CaYCu2Ge2 [P-3m1], (11-20) surface, 6.3 Å film
functional: HISS
remark: doubtful: it includes the strain energy of another functional's geometry
surface energy: 1.41 J/m²

Be1 C1 N2 [I-4m2], (100) surface, slab thickness = 14.8 Å
functional: WC
remark: doubtful: it includes the strain energy of another functional's geometry
surface energy: 0.48 J/m²

heazlewoodite (Ni3S2), (0001) surface, slab thickness = 9.3 Å
functional: PET-OMat-S (machine-learned potential)
surface energy: 1.13 J/m²

Ta4NbC4 [I4/m], (001) surface, 6.7 Å film
functional: LDA
remark: doubtful: it includes the strain energy of another functional's geometry
surface energy: 2.34 J/m²

intermetallic V3Cr2 [I4/mmm], (001) surface, slab thickness = 14.5 Å
functional: HSE06
remark: doubtful: it includes the strain energy of another functional's geometry
surface energy: 2.60 J/m²

TiPd [P4/mmm], (110) surface, 3.9 Å film
functional: r2SCAN
surface energy: 1.95 J/m²

intermetallic Mn3Ni [P6_3/mmc], (10-10) surface, slab thickness = 12.8 Å
functional: PET-OMat-S (machine-learned potential)
surface energy: 2.61 J/m²

2H-AlP, (11-20) surface, slab thickness = 15.4 Å
functional: PBEsol
surface energy: 0.90 J/m²

tetrataenite (FeNi), (110) surface, slab thickness = 8.7 Å
functional: PBEsol+SOC
surface energy: 2.74 J/m²

zirconium zinc nitride (Zr2ZnN) [R-3m], (11-20) surface, slab thickness = 8.1 Å
functional: PET-OMat-S (machine-learned potential)
surface energy: 1.75 J/m²

beryllium silver iodide (BeAg2I4) [I-42m], (101) surface, slab thickness = 5.6 Å
functional: HISS
remark: doubtful: it includes the strain energy of another functional's geometry
surface energy: 0.08 J/m²

lithium cadmium antimonide (Li2CdSb) [Fm-3m], (110) surface, slab thickness = 4.7 Å
functional: MS-PBEl
remark: doubtful: it includes the strain energy of another functional's geometry
surface energy: 0.43 J/m²

barium tantalum selenide (BaTaSe3) [P6_3/mmc], (10-10) surface, slab thickness = 6.1 Å
functional: vdW-DF-cx
remark: doubtful: it includes the strain energy of another functional's geometry
surface energy: 0.44 J/m²

Mn2FeSn [F-43m], (110) surface, 6.3 Å film
functional: PET-OMat-S (machine-learned potential)
surface energy: 1.39 J/m²

intermetallic AuCu2 [I4_1/amd], (001) surface, slab thickness = 11.5 Å
functional: PBEsol
surface energy: 1.30 J/m²

Y2ScN3 [Immm], (010) surface, 7.1 Å film
functional: HSE06
surface energy: 1.11 J/m²